Simulation summary

Within PW6B95-D3(BJ)//ωB97X-D3(BJ), the reactant complex of the gas-phase oxidative addition CoCl2 + NH3 → CoH(NH2)Cl2 (quartet) (remark: not checked against measurements) is found to have a H − H(separated reactants) at 298 K of -110.5 kJ mol⁻¹.

Within PW6B95-D3(BJ)//ωB97X-D3(BJ), the reactant complex of the gas-phase abstraction HfCl4 + SiH3 → HfCl3 + SiH3Cl (doublet) (remark: not checked against measurements; strong spin-orbit coupling is left out) is found to have a H − H(separated reactants) at 298 K of -28.9 kJ mol⁻¹.

the entrance-channel complex of the gas-phase Ga(C₂H₅)₃ + H → Ga(CH₃CH)(C₂H₅)₂ + H₂ abstraction (doublet) was studied in r²SCAN-D4//ωB97X-D3(BJ) (remark: not checked against measurements), where its H − H(separated reactants) at 298 K equals -93.8 kJ mol⁻¹.

the reactant complex of the gas-phase reaction MoO2Br2 + SiF(OH)(OSiH3)2 → MoO2(OSiF(OSiH3)2)Br + HBr (singlet; second reactant: a molecular model of a silanol beside a fluoride; surface modeled: silica) was studied in r²SCAN-D4//ωB97X-D3(BJ) (remark: not checked against measurements), where its H − H(separated reactants) at 298 K equals -36.3 kJ mol⁻¹.

Within PW6B95-D3(BJ)//ωB97X-D3(BJ), the reactant complex of the gas-phase insertion Al(CH3)2Cl + SiCl2 → Al(SiCl3)(CH3)2 (singlet) (remark: not checked against measurements) is found to have a H − H(separated reactants) at 298 K of -87.2 kJ mol⁻¹.

Within PBE0-D3(BJ)//ωB97X-D3(BJ), the reactant complex of the gas-phase reaction Si(CH3)3(OCH3) + SiF(OH)(OSiH3)2 → Si(CH3)3(OSiF(OSiH3)2) + CH3OH (singlet; second reactant: a molecular model of a silanol beside a fluoride; surface modeled: silica) (remark: not checked against measurements) is found to have a H − H(separated reactants) at 298 K of -42.8 kJ mol⁻¹.

Within r²SCAN-D4//ωB97X-D3(BJ), the reactant adduct of the vapor-phase abstraction step MoO₂Cl₂ + CH₃ → MoO₂Cl + CH₃Cl (doublet) (remark: not checked against measurements) is found to have a H − H(separated reactants) at 298 K of -7.6 kJ mol⁻¹.

Within r²SCAN-D4//ωB97X-D3(BJ), a ligand-transfer intermediate in the gas-phase reaction AlF₃ + AlH₃ → AlHF₂ + AlH₂F (singlet, with both the old and the new bonds) (remark: not checked against measurements) is found to have a H − H(separated reactants) at 298 K of -171.4 kJ mol⁻¹.

Within ωB97M-V//ωB97X-D3(BJ), the reactant complex of the gas-phase addition WOF4 + CH3OH → W(CH3O)(OH)F4 (singlet) (remark: not checked against measurements) is found to have a H − H(separated reactants) at 298 K of -45.4 kJ mol⁻¹.

Within r²SCAN-D4//ωB97X-D3(BJ), the reactant complex (RC) of the oxidative addition RhCl(PF₃)(g) + H₂(g) → RhH₂Cl(PF₃)(g) (triplet) (remark: not checked against measurements) is found to have a H − H(separated reactants) at 298 K of -20.0 kJ mol⁻¹.

the entrance-channel complex of the gas-phase MoO₂Br₂ + H → MoO₂Br + HBr abstraction (doublet) was studied in PW6B95-D3(BJ)//ωB97X-D3(BJ) (remark: not checked against measurements), where its H − H(separated reactants) at 298 K equals -23.9 kJ mol⁻¹.

the product complex of the gas-phase reaction Zr(N(CH3)2)4 + SiH3NHSiH3 → Zr(N(SiH3)2)(N(CH3)2)3 + HN(CH3)2 (singlet; second reactant: a molecular model of an imide bridge; surface modeled: silicon nitride) was studied in PW6B95-D3(BJ)//ωB97X-D3(BJ) (remark: not checked against measurements), where its H − H(separated reactants) at 298 K equals -104.0 kJ mol⁻¹.

the TiI₃···SiH₃I product complex formed by gas-phase abstraction from TiI₄ by SiH₃ (doublet) was studied in PBE0-D3(BJ)//ωB97X-D3(BJ) (remark: not checked against measurements), where its H − H(separated reactants) at 298 K equals -132.9 kJ mol⁻¹.

Within PW6B95-D3(BJ)//ωB97X-D3(BJ), the product complex of the gas-phase reaction WF6 + Si(OOH)(OSiH3)3 → W(OOSi(OSiH3)3)F5 + HF (singlet; second reactant: a molecular model of a hydroperoxide; surface modeled: silica) (remark: not checked against measurements) is found to have a H − H(separated reactants) at 298 K of -17.5 kJ mol⁻¹.

the reactant complex of the gas-phase protolysis Al(CH3CH(CH3)O)(CH3)2 + HCOOH → Al(HCOO)(CH3)2 + CH3CH(CH3)OH (singlet) was studied in PBE0-D3(BJ)//ωB97X-D3(BJ) (remark: not checked against measurements), where its H − H(separated reactants) at 298 K equals -40.4 kJ mol⁻¹.

Within ωB97M-V//ωB97X-D3(BJ), the reactant adduct of the vapor-phase abstraction step WOCl₄ + SiCl₃ → WOCl₃ + SiCl₄ (doublet) (remark: not checked against measurements; strong spin-orbit coupling is left out) is found to have a H − H(separated reactants) at 298 K of -23.9 kJ mol⁻¹.

Within ωB97M-V//ωB97X-D3(BJ), the reactant complex of the gas-phase abstraction Ru(EtCp)(dmpd) + H → Ru(CH3C(CH2)CHC(CH2)CH2)(EtCp) + H2 (doublet; dmpd: 2,4-dimethylpentadienyl) (remark: not checked against measurements) is found to have a H − H(separated reactants) at 298 K of -79.5 kJ mol⁻¹.

the pre-reaction complex of the gas-phase ligand exchange Al(CH₃)₂Cl + SiH₂Cl₂ → AlH(CH₃)Cl + SiHCl₂CH₃ (singlet) was studied in ωB97M-V//ωB97X-D3(BJ) (remark: not checked against measurements), where its H − H(separated reactants) at 298 K equals -32.5 kJ mol⁻¹.

the product-side complex on the gas-phase ligand-exchange pathway from HfF₄ + AlI₃ to HfF₃I + AlFI₂ (singlet) was studied in PW6B95-D3(BJ)//ωB97X-D3(BJ) (remark: not checked against measurements), where its H − H(separated reactants) at 298 K equals -136.2 kJ mol⁻¹.

the reactant complex of the gas-phase insertion TaCl5 + SiH2 → Ta(SiH2Cl)Cl4 (singlet) was studied in r²SCAN-D4//ωB97X-D3(BJ) (remark: not checked against measurements), where its H − H(separated reactants) at 298 K equals -119.2 kJ mol⁻¹.

the VOCl₂···HCl complex in the exit channel of the gas-phase abstraction reaction between VOCl₃ and atomic hydrogen (doublet) was studied in ωB97M-V//ωB97X-D3(BJ) (remark: not checked against measurements), where its H − H(separated reactants) at 298 K equals -201.8 kJ mol⁻¹.

Within r²SCAN-D4//ωB97X-D3(BJ), the Al(CH₃)₂Cl···N₂H₄ precursor complex on the gas-phase protolysis pathway to Al(NH₂NH)(CH₃)Cl + CH₄ (singlet) (remark: not checked against measurements) is found to have a H − H(separated reactants) at 298 K of -125.6 kJ mol⁻¹.

Within r²SCAN-D4//ωB97X-D3(BJ), the reactant adduct of the vapor-phase abstraction step BBr₃ + SiH₃ → BBr₂ + SiH₃Br (doublet) (remark: not checked against measurements) is found to have a H − H(separated reactants) at 298 K of -54.2 kJ mol⁻¹.

the entrance-channel complex of the gas-phase Al(CH₃)₂Cl + H → Al(CH₂)(CH₃)Cl + H₂ abstraction (doublet) was studied in ωB97M-V//ωB97X-D3(BJ) (remark: not checked against measurements), where its H − H(separated reactants) at 298 K equals -30.9 kJ mol⁻¹.

Within ωB97M-V//ωB97X-D3(BJ), the product-side complex on the gas-phase ligand-exchange pathway from TaBr₅ + AlI₃ to TaBr₄I + AlBrI₂ (singlet) (remark: not checked against measurements) is found to have a H − H(separated reactants) at 298 K of -87.3 kJ mol⁻¹.

an intermediate of the gas-phase ligand exchange Ni(CH2CHCH2)Cp + Al(CH3)3 → Ni(CH2CHCH2)(CH3) + Al(CH3)2Cp (singlet, with both the old and the new bonds) was studied in r²SCAN-D4//ωB97X-D3(BJ) (remark: not checked against measurements), where its H − H(separated reactants) at 298 K equals -18.2 kJ mol⁻¹.

Within PBE0-D3(BJ)//ωB97X-D3(BJ), the reactant complex of the gas-phase ligand exchange Ir(CH2CHCH2)(CO)3 + AlH3 → IrH(CO)3 + AlH2(CH2CHCH2) (singlet) (remark: not checked against measurements) is found to have a H − H(separated reactants) at 298 K of -65.7 kJ mol⁻¹.

the reactant complex of the gas-phase reaction Hf(CH3O)3Cp + SiF(OH)(OSiH3)2 → Hf(OSiF(OSiH3)2)(CH3O)3 + CpH (singlet; second reactant: a molecular model of a silanol beside a fluoride; surface modeled: silica) was studied in r²SCAN-D4//ωB97X-D3(BJ) (remark: not checked against measurements), where its H − H(separated reactants) at 298 K equals -62.9 kJ mol⁻¹.

the entrance-channel complex of the gas-phase AlH(CH₃)₂ + Cl → Al(CH₃)₂ + HCl abstraction (doublet) was studied in PBE0-D3(BJ)//ωB97X-D3(BJ) (remark: not checked against measurements), where its H − H(separated reactants) at 298 K equals -200.6 kJ mol⁻¹.

the product complex of the gas-phase oxygen transfer CoCp(CO) + N2O → CoOCp(CO) + N2 (triplet) was studied in r²SCAN-D4//ωB97X-D3(BJ) (remark: not checked against measurements), where its H − H(separated reactants) at 298 K equals -143.5 kJ mol⁻¹.

Within PBE0-D3(BJ)//ωB97X-D3(BJ), the product complex of the gas-phase abstraction WH2Cp2 + Cl → WHCp2 + HCl (doublet) (remark: not checked against measurements; strong spin-orbit coupling is left out) is found to have a H − H(separated reactants) at 298 K of -165.8 kJ mol⁻¹.

the entrance-channel complex of the gas-phase SiH₄ + O → SiH₃ + OH abstraction (triplet) was studied in PBE0-D3(BJ)//ωB97X-D3(BJ) (remark: not checked against measurements), where its H − H(separated reactants) at 298 K equals -2.1 kJ mol⁻¹.